Computed values

Hg2Zn3S2Se3 (space group R3m), on the lattice of Cd2Zn3S2Se3; r2SCAN; calculated minimum vertical band gap: 0.366 eV
Li2BaCaAs2 (space group P-3m1); HSE06; atomic volume: 23.6 Å^3/atom
SrCu2O2 (space group I41/amd), -2% uniaxial strain along [001]; TM; atomic volume: 14.3 Å^3/atom
Co2Pt8ZnCd (space group I4/mmm), at 15 GPa; HSE06; calculated electronic band gap: 0.00 eV
LiCaBi (space group P63mc); PET-OMAD-S+D3(BJ) (machine-learned potential); bulk modulus: 27 GPa
ordered Hg0.25Mg0.75S0.25Te0.75 (space group Amm2); r2SCAN; atomic volume: 31.4 Å^3/atom
Ca2Si (space group Fm-3m), +1.5% uniaxial strain along [001]; PET-MAD-S 1.6 (machine-learned potential); atomic volume: 30.8 Å^3/atom
Hf3N (space group R-3c); r²SCAN+SOC; ΔHf: -1.03 eV/atom
Na4ZnAs2 (space group R-3m); r2SCAN; atomic volume: 26.7 Å^3/atom
LiAgB2O4 (space group I-4); HSE06; crystallographic density Dx: 4.911 g/cc; average nearest-neighbor distance: 1.675 Å; lattice parameter along the a axis: 4.499 Å; cell parameter along the c axis: 6.697 Å; average O-site bond length (2 nearest neighbors): 1.493 Å
In7N3Sb4 (space group R3), at 2 GPa; LDA; N(E) within ~0.4 eV of EF: 0.201 states/eV per atom
NiAuIn (space group Imma), +2% uniaxial strain along [010]; BLYP; atomic volume: 20.5 Å^3/atom
BaHSBr (space group P63mc); HSE06; calculated electronic band gap: 4.96 eV
ordered Ga0.25In0.5Al0.25N (space group Cmmm); SevenNet-0 (machine-learned potential); atomic volume: 11.6 Å^3/atom
Sn3P4 (space group P-43m); PET-OMAD-S (machine-learned potential); C11: -12.12 GPa; C12: -41.54 GPa; C44: -87.93 GPa
Ca2BiSb2 (space group Immm); MACE-MPA-0 (machine-learned potential); atomic volume: 31.1 Å^3/atom
Ca3MgCu2 (space group P4/mmm), +0.5% biaxial strain in the (100) plane; PBEsol; min. optical phonon freq. at Γ (imag. as negative): 70.32 cm⁻¹
NbRuNiAl (space group I-4m2), at 6 GPa; HSE06 (remark: without LO-TO splitting); ω_max(Γ): 357 cm⁻¹
MgIn2S4 (space group P-42m), on the lattice of MgIn2Se4; PET-MAD-S 1.6 (machine-learned potential); min. optical phonon freq. at Γ (imag. as negative): 73.29 cm⁻¹
Pd3Cu2Ge (space group Cmmm); AM05; calculated electronic band gap: 0.00 eV
ordered Si0.625Ge0.375 (space group P-43m); LDA; mixing energy relative to Ge and Si in the Fd-3m structure: 17.30 meV atom⁻¹
BaCaPdCd (space group R3m); HSE06; C44: 11.08 GPa
Cd4Hg2STe5 (space group P3m1), +2% biaxial strain in the (0001) plane, other dimensions held; PET-OMAD-S (machine-learned potential); total energy per atom referenced to zero strain: 7.421 meV atom⁻¹; half-trace of the in-plane stress tensor (compression negative): 1.743 GPa
Nb2TaIr (space group P42/mmc); vdW-DF-cx (remark: doubtful: it includes the strain energy of another functional's geometry); ΔHf: -0.44 eV/atom
AlB3P4 (space group Cm), -0.8% biaxial strain in the (010) plane; AM05; atomic volume: 13.5 Å^3/atom
MgZn3O4 (space group Amm2); SevenNet-0 (machine-learned potential); ΔHf: -1.75 eV/atom
Co4As3PSeS3 (space group R3); PET-OMat-S (machine-learned potential); isotropic shear modulus μ (Hill approximation): 97.34 GPa; Young's modulus E in the Hill approximation: 234.5 GPa; C11: 257.3 GPa; C12: 64.50 GPa; C13: 77.78 GPa; C33: 236.6 GPa
ZrMoZn4 (space group F-43m), +1% biaxial strain in the (111) plane, other dimensions held; HSE06; N(E) within ~0.2 eV of EF: 0.344 states/eV per atom; total energy per atom referenced to zero strain: 3.078 meV atom⁻¹; half-trace of the in-plane stress tensor (compression negative): 3.136 GPa
ordered Hf0.5Ti0.5Mn2 (space group F-43m); PET-OMat-S (machine-learned potential); bulk modulus: 173 GPa
CrSnO4 (space group Cmmm); r2SCAN; atomic volume: 10.8 Å^3/atom
AlSBr (space group C2/m), on the lattice of AlSCl; rev-vdW-DF2; calculated electronic band gap: 3.10 eV
K3AuC4N4 (space group R3c); AM05 (remark: doubtful); hole effective mass (harmonic mean over directions): 8.236 m_e